DFT results

- bare Mo(110) surface, band of the antisymmetric Mo-N stretch of NH bonded to three Mo (the lower in wavenumber of 2 such; one mode per cell) at the reacting site after the step NH2* → NH* + H* (earlier: NH2 is adsorbed alone), 1.1 nm² cell: rev-vdW-DF2 (remark: not checked against measurements; the product may have lower forms) IR intensity per cell with the field normal to the surface 0.0 km/mol